Compound	System	Method	Remark	Preferred charge state for a Fermi level at the valence band top of amorphous InGaZn4O7 [e]	Stable charge q with the Fermi energy at the amorphous InGaZn4O7 conduction-band edge [e]
H_i near the a-Al2O3/a-InGaZn4O7 interface	0.8 Å inside a-Al2O3 from interface 1, coordinated by 1 O (q = +1) or 1 Ga (q = -1)	TASK	one site in one model; shallow levels aren't counted; includes a wider rearrangement of the stack	1	-1
near-interfacial V_O defect with one H atom added, a-HfO2 on a-InGaZn4O7	0.9 Å deep in a-InGaZn4O7, measured from interface 2	TASK	one site in one model; shallow levels aren't counted; the passivant doesn't stay bonded at the defect; a nearby site is lower; a lower state of another sort isn't counted; includes a wider rearrangement of the stack	2	1